First-principles data

We ran optPBE-vdW on Hf₃InB (Pm-3m) and found that its Poisson's ratio (Hill) is 0.226, its polycrystalline P-wave velocity is 4.599 km s⁻¹, its polycrystalline transverse sound velocity is 2.738 km s⁻¹ and its θD from elastic constants is 334.8 K.